First-principles data

According to ωB97M-V//r2SCAN+rVV10, the reaction HfCl4 → HfCl3* + Cl* at a full inhibitor layer of 1,2-ethanedithiol (bound by ethanedithiol + OH* → C2H5S2* + H2O; 3.3 per nm²) on a-HfO₂ (6.7 OH/nm²) (1.19 nm² of surface per supercell) (remark: not checked against measurements; one patch of a glass that a learned potential made) has a TS energy relative to separated reactants of -0.42 eV, an ETS − EIS, with the adsorbed state as initial state (IS) of 0.84 eV, an ETS(inhibited) − ETS(uninhibited), each at its best site of 2.13 eV and a reaction energy to the adsorbed products, relative to the separated reactants of -0.75 eV. According to transition-state theory on r2SCAN+rVV10, the reaction [C3H7O]* + Ru(tmm)(CO)3 → [C3H7O]Ru(tmm)(CO)2* + CO (Ru(tmm)(CO)3 = tricarbonyl(trimethylenemethane)ruthenium) at a full inhibitor layer of isopropanol (bound by iPrOH → C3H7O* + ½ H2; 5.0 per nm²) on bare TiN(100) slab (1.78 nm² periodic slab, gas held at 10 Pa) (remark: not checked against measurements; from a constrained structure, not a true saddle; the final products' energy is unknown; with estimated vibrations) has a log10 of the net rate per site in s⁻¹ at 150 °C, ignoring competing reactions of -69.9, a log10 of the net rate per site in s⁻¹ at 250 °C, ignoring competing reactions of -57.0 and a log10 of the net rate per site in s⁻¹ at 350 °C, ignoring competing reactions of -48.2. At the transition-state theory on r2SCAN+rVV10 level, the reaction HfCl4 → HfCl3* + Cl* at a full inhibitor layer of CF3C2H4SH (bound by CF3C2H4SH → C3H4SF3* + ½ H2; 5.7 per nm²), less one molecule per cell, on bare (0001) face of ruthenium (1.57 nm² periodic slab, gas held at 10 Pa) (remark: not checked against measurements; from a constrained structure, not a true saddle; the inhibitors move aside, over an unknown barrier; the product can fall back, so it assumes a further step that takes 1 s; the reference layer relaxed to a lower form; the top may be a constrained point on the way into the layer; with estimated vibrations) shows a log10 of the net rate per site in s⁻¹ at 150 °C, ignoring competing reactions of -6.0, a log10 of the net rate per site in s⁻¹ at 250 °C, ignoring competing reactions of -6.7 and a log10 of the net rate per site in s⁻¹ at 350 °C, ignoring competing reactions of -7.7. At the r2SCAN+rVV10 level, the reaction MoCl5 → MoCl4* + Cl* at a full inhibitor layer of 1,2-ethanedithiol (bound by ethanedithiol → C2H5S2* + ½ H2; 3.4 per nm²), less one molecule per cell, on bare W(110) (1.48 nm² cell) (remark: not checked against measurements; other bonds change too; the inhibitors move aside, over an unknown barrier) shows a reaction energy to the adsorbed products, relative to the separated reactants of -5.95 eV. At the transition-state theory on optB88-vdW//r2SCAN+rVV10 level, bis(dimethylamino)dimethylsilane adsorbed on uncovered cubic TaN(100) in a distorted form (1.54 nm² of surface per supercell) (remark: not checked against measurements; a structure isn't fully relaxed; its electronic state is in doubt; the ideal slab's distortion is peculiar to this cell) shows an Arrhenius parameter Ea of molecular desorption at 250 °C of 2.13 eV, a base-10 logarithm of the rate constant for desorption of the intact molecule in s⁻¹ at 150 °C of -3.3, a base-10 logarithm of the rate constant for desorption of the intact molecule in s⁻¹ at 250 °C of 1.6, a base-10 logarithm of the rate constant for desorption of the intact molecule in s⁻¹ at 350 °C of 4.9 and a base-10 logarithm of the rate constant for desorption of the intact molecule in s⁻¹ at 450 °C of 7.2. At the ωB97M-V//r2SCAN+rVV10 level, the reaction O-H* + MoO2Cl2 → O-MoO2Cl* + HCl at a full inhibitor layer of butanoic acid (bound by nPrCOOH + OH* → C4H7O2* + H2O; 3.4 per nm²) on amorphous SiO2 with 4.1 OH per nm² (1.45 nm² cell) (remark: not checked against measurements; an unconfirmed saddle; one patch of a glass that a learned potential made; the slab has a lower form) shows a TS energy relative to separated reactants of 0.76 eV. At the HSE06-D3(BJ)//r2SCAN+rVV10 level, the reaction O-[C3H9Si]* + TiCl4 → O-TiCl3* + [C3H9Si]Cl at a full inhibitor layer of (dimethylamino)trimethylsilane (bound by SiMe3(NMe2) + H* → SiC3H9* + C2H7N; 3.4 per nm²), less one molecule per cell, on a-TiO₂ (4.1 OH/nm²) (1.46 nm² of surface per supercell) (remark: not checked against measurements; one patch of a glass that a learned potential made) shows a TS energy relative to separated reactants of 0.05 eV, an ETS − EIS, with the adsorbed state as initial state (IS) of 1.27 eV, a reaction energy to the adsorbed products, relative to the separated reactants of -0.38 eV and a ΔE_rxn (separated reactants → separated products) of -0.18 eV. According to rev-vdW-DF2//r2SCAN+rVV10, the reaction N-H* + Ru(tmm)(CO)3 → N-Ru(CO)3(tmm·H)* (Ru(tmm)(CO)3 = tricarbonyl(trimethylenemethane)ruthenium) on β-phase Si₃N₄ (0001) facet with areal densities [Si-H] = 6.0 nm⁻² and [NH] = 6.0 nm⁻² (1.50 nm² of surface per supercell) (remark: r2SCAN+rVV10 missed its lab check on barriers) has an ETS − EIS, with the adsorbed state as initial state (IS) of 2.85 eV and a TS energy relative to separated reactants of 2.39 eV. According to r2SCAN+rVV10, the reaction O-H* + Ru(chd)(CO)3 → O-Ru(CO)3(chd·H)* (Ru(chd)(CO)3 = tricarbonyl(1,3-cyclohexadiene)ruthenium) on model ruthenium native oxide, disordered RuO₂ on Ru(0001), OH density 3.8 per nm² (1.57 nm² of surface per supercell) (remark: one patch of a glass that a learned potential made; other bonds change too) has an atoms-in-molecules (AIM) charge of the reacting H atom at the transition state of 0.35 e, an atoms-in-molecules (AIM) charge of the reacting Ru atom at the transition state of 0.87 e and an atoms-in-molecules (AIM) charge of the reacting C atom at the transition state of -0.15 e. According to transition-state theory on HSE06-D3(BJ)//r2SCAN+rVV10, the reaction C4H10O3P* + H2 → BuPO3H2 + H* at a full inhibitor layer of butylphosphonic acid (bound by BuPO3H2 + OH* → PC4H10O3* + H2O; 3.4 per nm²) on amorphous MoO₃, OH coverage 4.1 nm⁻² (native MoOx model) (1.46 nm² periodic slab, gas held at 10 Pa) (remark: r2SCAN+rVV10 missed its lab check on layers' densities and losses; an upper limit; from a constrained structure, not a true saddle; one patch of a glass that a learned potential made; the reference surface relaxed to a lower form; with estimated vibrations) has an Arrhenius activation energy for reaction from the adsorbed state (250 °C) of 1.32 eV, a log10 of the forward rate constant from the adsorbed state (s⁻¹) at 250 °C of -1.1 and a log10 of the reactive sticking probability at 250 °C of -13.9. According to transition-state theory on HSE06-D3(BJ)//r2SCAN+rVV10, bis(acetylacetonato)dioxomolybdenum adsorbed on a full inhibitor layer of acetic acid (bound by AcOH + OH* → C2H3O2* + H2O; 5.4 per nm²) on amorphous Al2O3 with 7.2 OH per nm² (1.11 nm² cell, gas at 10 Pa) (remark: not checked against measurements; crowded by its periodic images; one patch of a glass that a learned potential made; the reference layer relaxed to a lower form; the slab has a lower form; with estimated vibrations) has a log10 of the equilibrium fractional coverage by the intact molecule at 250 °C, ignoring reactions of -6.0. At the HSE06-D3(BJ)//r2SCAN+rVV10 level, tetrakis(dimethylamido)hafnium adsorbed on a full inhibitor layer of butanethiol (bound by BuSH + OH* → C4H9S* + H2O; 5.8 per nm²) on hydroxylated hexagonal La₂O₃(0001) (10.0 OH/nm²) (1.20 nm² of surface per supercell) (remark: not checked against measurements; the slab has a lower form; the surface has many forms, and lower ones may exist) shows an adsorption energy for molecular (undissociated) adsorption, negative if favourable of -0.61 eV. According to transition-state theory on optB88-vdW//r2SCAN+rVV10, the reaction Hf(MeCp)2Me2 → C14H19Hf* + H* (by C-H scission; Hf(MeCp)2Me2 = dimethylbis(methylcyclopentadienyl)hafnium) at a full inhibitor layer of butanethiol (bound by BuSH → C4H9S* + ½ H2; 6.1 per nm²), less one molecule per cell, on bare (111) face of copper (1.48 nm² periodic slab, gas held at 10 Pa) (remark: not checked against measurements; a product has no bond to the surface, and might desorb; an unconfirmed saddle; with estimated vibrations) has a log10 of the backward rate constant (s⁻¹) at 250 °C of 0.5. At the transition-state theory on rev-vdW-DF2//r2SCAN+rVV10 level, MoO2Cl2 adsorbed on a full inhibitor layer of butylphosphonic acid (bound by BuPO3H2 → PC4H10O3* + ½ H2; 5.4 per nm²), less one molecule per cell, on bare (0001) face of cobalt (1.47 nm² periodic slab, gas held at 10 Pa) (remark: not checked against measurements; it binds more strongly between the inhibitors; rates may be too high at low temperature; with estimated vibrations) shows a log10 of the equilibrium fractional coverage by the intact molecule at 400 °C, ignoring reactions of -8.3. According to RPBE//r2SCAN+rVV10, H2 adsorbed on a full inhibitor layer of pyridine (bound by pyridine → C5H4N* + ½ H2; 4.6 per nm²) on bare Mo(110) (1.54 nm² cell) (remark: r2SCAN+rVV10 missed its lab check on layers' densities and losses) has an adsorption energy for molecular (undissociated) adsorption, negative if favourable of 0.06 eV. At the transition-state theory on r2SCAN+rVV10 level, the reaction O-[C6H11]* + MoCl5 → O-MoCl4* + [C6H11]Cl* at a full inhibitor layer of 3-hexyne (bound by hexyne + H* → C6H11*; 2.8 per nm²), less one molecule per cell, on (0001) surface of wurtzite CoO bearing 5.7 bridging OH groups per square nanometre, representing cobalt native oxide (1.40 nm² periodic slab, gas held at 10 Pa) (remark: not checked against measurements; an unconfirmed saddle; its electronic state is in doubt; with estimated vibrations) shows a log10 A (s⁻¹), reaction from the adsorbed state, 400 °C of 13.2 and a log10 of the forward rate constant from the adsorbed state (s⁻¹) at 400 °C of -7.3.